Computed values

thermal ALD of Ru on Ru(0001) from RuCl4, then B2H6, doses: 10 Pa for 2 s then 100 Pa for 10 s, with 5 s purges | a mean-field microkinetic model on RPBE//rev-vdW-DF2 (worse than guessing on published processes) (remark: this model missed its lab check) | lower limit of the ALD temperature window (scanned from 50 to 400 °C): 50 °C | upper temperature limit of the ALD window (scanned from 50 to 400 °C): 400 °C
Ir thermal ALD on Ir(111) with IrCl3 as the precursor and Si2H6 as the co-reactant, doses: 10 Pa for 2 s then 100 Pa for 10 s, with 5 s purges | a mean-field microkinetic model on r²SCAN+rVV10//rev-vdW-DF2 (worse than guessing on published processes) (remark: this model missed its lab check; some by-products' volatility is assumed) | lower limit of the ALD temperature window (scanned from 50 to 400 °C): 225 °C | upper temperature limit of the ALD window (scanned from 50 to 400 °C): 325 °C
thermal ALD of Rh on Rh(211) using Rh(C2H4)2(acac) and H2, doses: 10 Pa for 2 s then 100 Pa for 10 s, with 5 s purges, acac: acetylacetonate | a mean-field microkinetic model on rev-vdW-DF2 (worse than guessing on published processes) (remark: this model missed its lab check; every site acts as a step edge in the model; the model has no sink for the precursor's carbon, so any that stays limits growth; saturation is unsure, as dense layers rebuild the surface; the precursor may go on decomposing, so the real window may end far lower; the film may be impure) | lower limit of the ALD temperature window (scanned from 50 to 400 °C): 150 °C